First-principles data

Task: estimate the r2SCAN with HSE06's shift result for a-SiB:H (39 at.% Si, 45 at.% B and 16 at.% H, 1.946 g/cc) (remark: a learned potential made the glass; this method failed a lab check: refractive index).
Answer: refractive index at 633 nm 3.304

Q: What does r2SCAN with HSE06's shift give for a-Zn19.2Sn15.1Ga6.5O59.2 (remark: a learned potential made the glass)?
A: The refractive index at 633 nm is 2.043.

Q: What does r2SCAN with HSE06's shift give for amorphous Sn55Ga35In10 oxide (remark: a learned potential made the glass)?
A: The refractive index at 633 nm is 2.035.

Q: What does r2SCAN with HSE06's shift give for a-SiN:H (67 at.% Si, 17 at.% N and 16 at.% H, 2.361 g/cc) (remark: a learned potential made the glass; this method failed a lab check: refractive index)?
A: The refractive index at 633 nm is 3.642.

Task: estimate the r2SCAN with HSE06's shift result for amorphous Si68N24O8 at 2.502 g/cm³ (remark: a learned potential made the glass; this method failed a lab check: refractive index).
Answer: refractive index at 633 nm 3.371

Q: What does r2SCAN with HSE06's shift give for a-SiC0.81N0.571 (2.856 g/cc) (remark: a learned potential made the glass; this method failed a lab check: refractive index)?
A: The refractive index at 633 nm is 2.507.

Q: What does r2SCAN with HSE06's shift give for a-Zn35.3Sn6Al4.6O54.1 (remark: a learned potential made the glass)?
A: The refractive index at 633 nm is 2.013.

Q: What does r2SCAN with HSE06's shift give for amorphous B49C24H17N10 at 2.634 g/cm³ (remark: a learned potential made the glass; this method failed a lab check: refractive index)?
A: The refractive index at 633 nm is 2.854.

Q: What does r2SCAN with HSE06's shift give for a-Zn37.5Al10O52.5 (remark: a learned potential made the glass)?
A: The refractive index at 633 nm is 1.930.

Q: What does r2SCAN with HSE06's shift give for a-In32.6Sn6.2O61.2 (remark: a learned potential made the glass)?
A: The refractive index at 633 nm is 2.161.

Task: estimate the r2SCAN with HSE06's shift result for a-In34.8Hf4.3O60.9 (remark: a learned potential made the glass).
Answer: refractive index at 633 nm 2.113

Q: What does r2SCAN with HSE06's shift give for amorphous In51Zn28Ga21 oxide (remark: a learned potential made the glass)?
A: The refractive index at 633 nm is 2.091.

Q: What does r2SCAN with HSE06's shift give for a-Si:H (81 at.% Si and 19 at.% H, 2.066 g/cc) (remark: a learned potential made the glass; this method failed a lab check: refractive index)?
A: The refractive index at 633 nm is 3.811.

Q: What does r2SCAN with HSE06's shift give for a-Sn13.9Zn12.8Si10.9O62.4 (remark: a learned potential made the glass)?
A: The refractive index at 633 nm is 1.851.

Task: estimate the r2SCAN with HSE06's shift result for amorphous Ga65Al29Sn6 oxide (remark: a learned potential made the glass).
Answer: refractive index at 633 nm 1.853

Q: What does r2SCAN with HSE06's shift give for a-In23.9Zn16.9Ga2.6O56.6 (remark: a learned potential made the glass)?
A: The refractive index at 633 nm is 2.125.

Q: What does r2SCAN with HSE06's shift give for amorphous Sn35Zn35In30 oxide (remark: a learned potential made the glass)?
A: The refractive index at 633 nm is 2.090.

Q: What does r2SCAN with HSE06's shift give for a-In29.8Sn6.6Ga2.3O61.3 (remark: a learned potential made the glass)?
A: The refractive index at 633 nm is 2.132.

Q: What does r2SCAN with HSE06's shift give for amorphous In45Al28Ga27 oxide (remark: a learned potential made the glass)?
A: The refractive index at 633 nm is 1.917.

Task: estimate the r2SCAN with HSE06's shift result for amorphous Si34N28C20H18 at 2.262 g/cm³ (remark: a learned potential made the glass; this method failed a lab check: refractive index).
Answer: refractive index at 633 nm 2.046

Q: What does r2SCAN with HSE06's shift give for a-In12.8Sn12.4Si10.3O64.5 (remark: a learned potential made the glass)?
A: The refractive index at 633 nm is 1.901.

Q: What does r2SCAN with HSE06's shift give for a-Sn22.2Zn16.7O61.1 (remark: a learned potential made the glass)?
A: The refractive index at 633 nm is 2.084.

Task: estimate the r2SCAN with HSE06's shift result for a-SiC0.491N0.263 (2.334 g/cc) (remark: a learned potential made the glass; this method failed a lab check: refractive index).
Answer: refractive index at 633 nm 3.002

Q: What does r2SCAN with HSE06's shift give for a-Zn22In14.7Si6.5O56.9 (remark: a learned potential made the glass)?
A: The refractive index at 633 nm is 1.967.